Computed values

We ran r2SCAN on HSE06 geometries on the O–Si complex (O_i–Si_In) in bixbyite In2O3 (space group Ia-3) (charge +2, spin 1/2, on the In site with 6 O at a mean 2.19 Å, about C1 symmetry, nucleus: In with 6 O at 2.11 to 2.21 Å, 4.47 Å from the atom with the most spin) (remark: the isotropic part lacks core polarization) and found that its ¹¹⁵In isotropic hyperfine constant is -30.0 MHz and its ¹¹⁵In dipolar hyperfine coupling T (A∥ = A_iso + 2T) is 1.83 MHz.